Simulation summary

| compound | symmetry | case | functional | net moment [μB per atom] |
|---|---|---|---|---|
| Fe5Co2Pd | I-4m2, tetragonal | - | DFT (PBEsol) | 2.10 |
| USbBi | P4/nmm, tetragonal | biaxial ε∥ = +1.2%, (001) plane | LDA+SOC | 0.00 |
| CaMnAsH | P4/nmm, tetragonal | at p = 5 GPa | PBEsol+SOC | 0.40 |
| SrMnP | P4/nmm, tetragonal | - | PBEsol+SOC | 0.51 |
| Mg2NiGaO6 | R3, rhombohedral | - | DFT (r2SCAN) | 0.10 |
| CsCl-type plutonium monosulfide | - | - | PBEsol+SOC | 2.71 |
| GdAgOSe | P4/nmm, tetragonal | biaxial ε∥ = +3%, (001) plane | DFT (r2SCAN) | 1.75 |
| NpP (neptunium monophosphide) | Pm-3m, cubic | - | rVV10 | 1.95 |
| CaPuO4 | R-3m | - | WC | 0.33 |
| MnSn2 | I4/mcm | +2.4% biaxial strain in the (110) plane, other dimensions held | DFT (PBEsol) | 0.75 |
| CoIr2Pd2 | I4/mmm, tetragonal | - | optPBE-vdW | 0.19 |
| Ti2PtAl3 | P63/mmc, hexagonal | - | vdW-DF-C09 | 0.12 |
| Mn2SSe | I41/amd | on the lattice of Mg2SSe | DFT (PBEsol) | 2.33 |
| CoTi2Se4 | C2/m, monoclinic | - | DFT (r2SCAN) | 0.16 |
| NbFe2Co8 | C2/m | - | hybrid DFT (HSE06) | 1.80 |
| Fe3CoPtNi7 | Pmmm, orthorhombic | - | hybrid DFT (HSE06) | 1.50 |